DFT results

| formula | system | theory | remark | result |
|---|---|---|---|---|
| low quartz (SiO₂) | platinum dopant on a silicon site (PtSi), ground-state configuration in each charge state | DD-r2SCAN | a doubtful state; depends on the cell's size; not checked against measurements | pressure derivative of the (0/-1) level position above the valence-band maximum 78 meV/GPa; d[E_C − ε(0/-1)]/dP 51 meV/GPa |
| C2H5SH adsorbed on bare Rh(111) | adsorbed as the whole molecule, 1.01 per square nanometre | r2SCAN+rVV10 | at best metastable, as a reacted form is lower in r2SCAN+rVV10 | substrate deformation energy E_def,sub 0.16 eV; deformation energy of the adsorbate 0.03 eV; interaction energy of adsorbate and substrate frozen in their adsorbed geometries -2.00 eV; change in nonlocal dispersion energy on adsorption -0.42 eV |